Simulation summary

Q: What does r²SCAN+rVV10 give for the band of the rock of CH3 bonded to N (mixed with the antisymmetric N-C stretch of CH3 bonded to N; the 2nd highest in wavenumber of 3 such; 10 modes per cell) at the reacting site after the step Hf(NMe2)4 → Hf(NMe2)3* + NMe2* on bare GaN(10$\bar{1}$0) (in-plane cell area of 1.0 nm²) (remark: not checked against measurements; the product may have lower forms)?
A: The IR intensity per cell from the dynamic dipole normal to the surface is 14 km/mol.

Task: estimate the HSE06 result for the Ge-Ge pair (Ge$_\text{Al}$–Ge$_\text{Al}$) in 2H-AlN (charge +1, spin 1/2, about Cs symmetry, nucleus: Ge with 4 N at 1.82 to 1.89 Å, part of the defect, 3.22 Å from the atom with the most spin) (remark: this charge is never the stable one; rough, as it's sensitive to the k-mesh; the isotropic part lacks core polarization).
Answer: isotropic hyperfine coupling A$_{iso}$ of the ⁷³Ge nucleus -3.10 MHz and ⁷³Ge axial hyperfine parameter b (defined by A∥ = a + 2b) -1.29 MHz

Q: What does PBEsol on r²SCAN geometries give for Ge on Ir's site in IrSi in Pnma (rich limits set by the pure elements or spontaneous vacancies, ignoring other compounds) (remark: not checked against measurements)?
A: The defect formation energy of dissolved Ge, Ir-rich chemical potentials, bulk Ge reference is 2.11 eV and the defect formation energy of dissolved Ge, Si-rich chemical potentials, bulk Ge reference is 0.66 eV.

Q: What does r²SCAN give for an In atom (bonded to 5 O and 1 H; to 6 O without the defect; 2.00 Å from the defect) at an O vacancy holding two H (charge +2; as one H on metal and a hydroxyl; the missing O was bonded to 3 In; nearest metals In at 2.0 Å, In at 2.1 Å, In at 2.3 Å, Zn at 3.4 Å and In at 3.6 Å) in a-InZnO (In:Zn = 5:1) (remark: such values missed their lab check, which had only other elements; a learned potential made the glass)?
A: The indium-115 quadrupolar coupling C_Q is 69 MHz and the quadrupole asymmetry parameter η is 0.51.

Task: estimate the r²SCAN result for a Zn atom (bonded to 4 O; to 5 O without the defect; 2.33 Å from the defect) at an O vacancy (charge +2; the missing O was bonded to 1 Ga and 3 Zn; nearest metals Zn at 2.3 Å, Zn at 2.8 Å, Zn at 3.3 Å, Zn at 3.3 Å and Zn at 3.6 Å) in a-GaZnO (Ga:Zn = 1:2) (remark: such values missed their lab check; a learned potential made the glass; includes a lasting rearrangement of the glass).
Answer: ⁶⁷Zn NMR quadrupolar coupling parameter C_Q 33.4 MHz and quadrupole asymmetry parameter η 0.29

Q: What does HSE06 + one-dimensional multiphonon theory give for Cu replacing La in A-La$_{2}$O$_{3}$ (spin magnetic moments of 1 and 0 μB in charge states -1 and -2, respectively) (remark: it has rearranged away from the named sites; one vibration describes it poorly; the host also self-traps holes; other routes probably dominate; depends on where the coupling is taken; such values missed their lab check badly, and real capture can be far faster)?
A: The direct MPE hole capture cross section at 300 K (initial charge -2) is 1.3e-15 cm², the direct MPE hole capture cross section at 150 K (initial charge -2) is 7.5e-16 cm², the direct MPE hole capture cross section at 450 K (initial charge -2) is 3.1e-15 cm², the hole capture coefficient C$_{p}$ at 300 K by direct multiphonon capture, initial charge state -2 is 1e-08 cm³/s and the local Arrhenius activation energy of the cross-section for capturing a hole at charge -2, near 300 K is 0.04 eV.

Q: What does harmonic transition-state theory on r²SCAN+rVV10//rev-vdW-DF2 give for the reaction Al(iPr-amd)I2* → AlI2* + iPr-amd* on Al/Cu-terminated θ-CuAl2(101) (iPr-amd: N,N'-diisopropylacetamidinate) (remark: the same calculation in rev-vdW-DF2 missed its lab check on barriers)?
A: The base-10 logarithm of the forward reaction rate constant in s⁻¹ at 200 °C is 8.7, the base-10 logarithm of the forward reaction rate constant in s⁻¹ at 300 °C is 9.5, the base-10 logarithm of the forward reaction rate constant in s⁻¹ at 400 °C is 10.0, the log10(k$_{rev}$/s⁻¹) at 300 °C, per site at unit coverages is 9.3 and the log10 of the reactive uptake coefficient per gas-surface collision at T = 300 °C is 0.0.

Task: estimate the r²SCAN result for the H-O pair (H$_\text{i}$–O$_\text{N}$) in h-BN (at the measured lattice, charge +1, Cs symmetry, local vibrational mode: the only one, mainly a stretch of B-H).
Answer: fractional contribution of the defect's hydrogen atom to the kinetic energy of the mode 0.84, kinetic energy fraction of the mode localized on a B neighbor at 1.32 Å from the defect H 0.03 and angle between the c axis and the displacement of the defect H atom 1 °

Q: What does r²SCAN+rVV10 with HSE06 band edges give for Er replacing Cd in cubic ordered Mg$_{0.75}$Cd$_{0.25}$Te in P$\bar{4}$3m (ordered alloy, elemental reference states for all atomic chemical potentials) (remark: the guest's 4f shell is frozen; not checked against measurements)?
A: The E$_{form}$ (E$_{F}$ at midgap) is -1.57 eV and the stable charge state q at midgap E$_{F}$ is 1 e.

Q: What does r²SCAN on HSE06 geometries give for the O-Ge pair (O$_\text{i}$–Ge$_\text{Ga}$) in β-Ga$_{2}$O$_{3}$ (q = 0, S = 1/2, 4-fold coordinated Ga site with a mean O–Ga distance of 1.84 Å, approximate C1 symmetry) (remark: this charge is never the stable one)?
A: The total spin population on the Ga atoms is -0.01 electrons, the total spin population on the Ge atoms is 0.00 electrons and the total spin population on the O atoms is 1.01 electrons.

Task: estimate the PBEsol result for layered hexagonal AlN co-doped with 16.7 cat% Mg and 16.7 cat% Si, held flat (on a wurtzite-phase (0001) template at -1% epitaxial strain, single quasirandom Al$_{32}$Mg$_{8}$Si$_{8}$N$_{48}$ supercell) (remark: not checked against measurements).
Answer: energy relative to the wurtzite film 466.8 meV per formula unit

Task: estimate the r²SCAN+rVV10 result for the etch step *Ti + *OH + HF(g) → *Ti-F + H2O(g) (HF turning OH into H2O) on hydroxylated anatase TiO$_{2}$(001), with 4.7 terminal OH per nm² (surface area of 1.28 nm² per cell).
Answer: ΔZPE_ads (before reaction) 0.08 eV and zero-point vibrational energy correction to the overall reaction energy, separated reactants to separated products 0.00 eV

Task: estimate the r²SCAN result for Gd replacing Al in monoclinic Al$_{7}$BN$_{8}$ in Cm (chemically ordered alloy, 4b site, 4 N neighbors, mean bond length 1.90 Å).
Answer: shortest Gd–N bond length, q = -2 2.20 Å and Gd dopant offset from the lattice site at q = -2 0.10 Å

Task: estimate the HSE06 on r²SCAN geometries result for an O atom (bonded to 1 Ga and 3 Zn; 3.15 Å from the defect) at interstitial H (charge -1; as H on metal; nearest metals Zn at 1.7 Å, Zn at 1.9 Å, Zn at 2.0 Å, Zn at 3.1 Å and Zn at 3.4 Å) in a-InGaZnO (In:Ga:Zn = 1:3:6) (remark: such values missed their lab check; a learned potential made the glass; usually not the lowest form at this charge; includes a lasting rearrangement of the glass).
Answer: C_Q (e²qQ/h) of ¹⁷O -2.65 MHz

Q: What does r²SCAN+rVV10//rev-vdW-DF2 give for CH$_{3}$CHI adsorbate on Ru(0001) with a preadsorbed chd density of 1.9 nm⁻² (1.59 nm² cell, chd: 1,3-cyclohexadiene) (remark: the same calculation in rev-vdW-DF2 missed its lab check on clean surfaces; an adsorbed state may be short-lived)?
A: The formation energy taking CH$_{4}$(g), HI(g) and H$_{2}$(g) as reference states is 2.31 eV.

Task: estimate the r²SCAN+rVV10 result for the reaction Si-C + H2S → Si-SH + H-C of one molecule with one Si-C bond in amorphous organosilicate dielectric (SiCOH) with a CH$_{2}$ bridge fraction of 0.25 (model composition Si$_{32}$C$_{16}$O$_{48}$H$_{32}$) (for a single bond of 1.86 Å chosen as representative, the attacked Si having 2 O and 2 C nearest neighbours and the leaving C having 2 H and 2 Si at 107°, 110° and 115° to the bond, molecule adjacent prior to reaction) (remark: the glass is a bond-switching model).
Answer: QTAIM charge of the attacked Si center 3.04 e, net Bader charge on the departing C -1.43 e, Bader charge q of the S from the incoming molecule 0.03 e and AIM charge on the hydrogen atom being transferred -0.01 e

Q: What does DD-PBE0 on HSE06 geometries give for the H-Al pair (H$_\text{i}$–Al$_\text{Hf}$) in o-HfO$_{2}$ in Pca2$_{1}$ (charge +1, spin 1/2, about C1 symmetry, nucleus: Hf with 7 O at 2.04 to 2.23 Å, 2.04 Å from the atom with the most spin) (remark: a lower, rearranged state exists; the electron may be partly the host's own; the isotropic part lacks core polarization)?
A: The Hf-177 isotropic HFCC is -24.9 MHz and the ¹⁷⁷Hf anisotropic hyperfine parameter b (A∥ = a + 2b) is 0.61 MHz.

Task: estimate the HSE06 result for interstitial C near the interface of SiO2 on the polar faces of 4H-SiC (4.5 Å into the amorphous SiO2 from interface 2, the C face, (000-1), of 4H-SiC against SiO2, bonded to 1 O + 1 Si at charge +2, bonded to 1 O + 2 Si at charge -2) (remark: one site in one model; includes a wider rearrangement of the stack; this method missed its lab check).
Answer: +1/0 CTL referenced to the 4H-SiC VBM 0.46 eV, +1/0 transition level below the CBM of 4H-SiC 2.67 eV, defect level (+1/0) above E$_{V}$ of a-SiO$_{2}$ 2.65 eV and trap depth below the conduction band of amorphous SiO$_{2}$, +1/0 transition 4.83 eV

Task: estimate the PBEsol result for the band of the antisymmetric C-H stretch of CH2 bonded to C and N (3 modes per cell) at the reacting site after the step Si-H* + Hf(NEt2)4 → Si-Hf(NEt2)3* + HNEt2 on Si(100)-(2×1)-H phase with all dimers doubly occupied as H–Si–Si–H (in-plane cell area of 1.2 nm²) (remark: the product may have lower forms).
Answer: bond length averaged over the stretching bonds 1.113 Å

Q: What does r²SCAN+rVV10 with HSE06 band edges give for a Co interstitial in trigonal Te in P3$_{1}$21 (remark: an unsure finite-size correction; a lower state may be missing; spin-orbit coupling matters here, and is left out; less sure for a partly filled d or f shell; this method missed its lab check)?
A: The (+/0) charge transition level above the VBM is 0.54 eV and the (+/0) charge transition level below the CBM is 0.07 eV.

Q: What does PBEsol give for the band of the O-H stretch of weakly hydrogen-bonded OH bonded to Si (one mode per cell) at the reacting site before the step O-H* + O-HfI3* → (O)2HfI2* + HI (earlier: HfI4 binds at O-H and loses I as HI) on amorphous SiO2 with 4.1 OH per nm² (1.5 nm² cell) (remark: one small patch, and a learned potential made the glass)?
A: The bond length averaged over the stretching bonds is 0.987 Å.

Task: estimate the HSE06 result for the Ga_Si defect near the interface of SiO$_{2}$ with the polar faces of GaN (interface 1 between GaN (Ga face, (0001)) and amorphous SiO$_{2}$, 2.0 Å into the SiO$_{2}$, 4 O nearest neighbours) (remark: one site in one model; involves a charge at which the stack's own anions bond to each other; this method missed its lab check).
Answer: disproportionation energy U_eff for 2 D^q → D^(q+1) + D^(q−1), q = 0 0.48 eV

Task: estimate the one-shot HSE06 on r²SCAN+rVV10 orbitals and geometries result for a polar o-phase (Pca21) Hf$_{0.5}$Zr$_{0.5}$O$_{2}$ (010) film with 6 layers of metal ions and vacuum on both sides (spontaneous polarization along c, Hf and Zr on alternating atomic planes, 2:1 Cl-for-O exchange, 1 O replaced per 27 Å² of each surface) (remark: not checked against measurements; the bare film is only metastable).
Answer: E$_{sub}$ per substitution of 2 Cl for one O on the pristine slab, using HCl and producing H$_{2}$O (negative when energetically favoured) -1.339 eV and change in ionization potential relative to the bare film (from the bulk VBM, averaged over both surfaces) 1.16 eV

Task: estimate the HSE06 on r²SCAN geometries result for an In atom (bonded to 6 O at 2.10 to 2.27 Å) in a-InGaO (In:Ga = 1:1) (quenched sample no. 6, free of defects) (remark: such values missed their lab check, which had only other elements; a learned potential made the glass).
Answer: indium-115 quadrupolar coupling C_Q 159 MHz

Q: What does r²SCAN give for a Pd interstitial in baddeleyite (ZrO$_{2}$) (ground-state configuration along the migration path) (remark: not checked against measurements)?
A: The relaxation volume in charge state +2 with the Fermi level at the valence band maximum is 11.0 Å3 and the relaxation volume at charge +2, Fermi level at the bottom of the conduction band is 11.2 Å3.

Task: estimate the ωB97X-D3(BJ) result for the gas-phase oxidative-addition TS for RuH$_{2}$(PF$_{3}$)$_{3}$ + SiH$_{2}$Cl$_{2}$ → RuH$_{2}$(SiH$_{2}$Cl)Cl(PF$_{3}$)$_{3}$ (on the singlet surface).
Answer: r_Si–Cl (breaking bond) 2.21 Å, Mayer bond order (MBO) of the Si–Cl bond being broken 0.78, d(Ru–Si) of the forming bond 2.77 Å, Mayer bond index for the forming Ru-Si bond 0.32, d(Ru–Cl) of the forming bond 2.42 Å and Mayer bond index for the forming Ru-Cl bond 0.55

Q: What does HSE06 ΔSCF give for a Si atom (bonded to 1 Cl at 2.14 Å and 3 Si at 2.31 to 2.41 Å; bonded to the added Cl; 1.0 Å into the Si from the interface) at a Si dangling bond (backed by three Si) with added Cl (charge 0; at the interface) in a stack of HfO2 on Si(001) (remark: atoms' shifts narrowly missed their lab check; one small model of the interface; the frozen core made Si's shifts 12% too large in test molecules)?
A: The Si 2p BE shift (zero at the mean line inside defect-free Si) is 0.72 eV.

Q: What does LC-ωPBE-D3(BJ)/SMD//B3LYP-D4 give for the aqueous-phase reaction of HF plus HCl with the low-k SiCOH model cluster Si(CH$_{3}$)$_{2}$(OH)–OSiH$_{3}$ that breaks the Si–O bond (3 additional explicit water molecules, 1 M preassociated etchant, alternative associative pathway, not the lowest path found) (remark: this method missed its lab check)?
A: The Δ‡G at 25 °C (greatest increase from the reactants or any preceding local minimum) is 66.5 kJ/mol.

Q: What does r²SCAN give for dissolved Cu in NiSi2 in Fm-3m (rich limits set by the pure elements or spontaneous vacancies, ignoring other compounds) (remark: this method missed its lab check)?
A: The equilibrium E$_{a}$ for Si-vacancy-assisted diffusion from the ground-state site, Ni-rich is 1.79 eV and the activation energy for Si-vacancy-mediated diffusion at equilibrium under Si-rich conditions, referenced to the most stable site is 1.95 eV.

Q: What does DD-RSH-CAM give for an Ag interstitial in paratellurite (TeO$_{2}$) (remark: a lower state may be missing; less sure for a partly filled d or f shell; the host's gap may be too wide; this method missed its lab check)?
A: The (2+/+) charge transition level above the VBM is 0.72 eV, the (2+/+) charge transition level below the CBM is 4.25 eV, the (+/−) charge transition level above the VBM is 3.14 eV and the (+/−) charge transition level below the CBM is 1.83 eV.

Task: estimate the HSE06 ΔSCF result for an N atom (bonded to 1 Ge at 1.81 Å and 3 Ga at 1.98 to 2.13 Å; bonded to the added Ge; 1.5 Å into the GaN from the interface at the Ga face (0001) of GaN) at a Ga dangling bond (backed by three N) with Ge in place of the Ga (charge +2; 1.3 Å into the GaN from the interface at the Ga face (0001) of GaN) in a stack of Al$_{2}$SiO$_{5}$ on (0001) GaN (remark: atoms' shifts narrowly missed their lab check; one small model of the interface).
Answer: N 1s binding energy shift referenced to the average in the interior of defect-free GaN 2.07 eV

Q: What does RPBE//r²SCAN+rVV10 give for the reaction H(g) → H(surface) on (000$\bar{1}$) face of 4H-SiC with one H on each top C atom, after adsorbing 4.1 H atoms per nm² (surface area of 0.98 nm² per cell) (remark: r2SCAN+rVV10 missed its lab check on metals; a rebuilt layer, which a real surface needn't reach; on the hexagonally stacked one of this polytype's two terraces)?
A: The integral reaction energy at this coverage, averaged from zero coverage is -1.87 eV.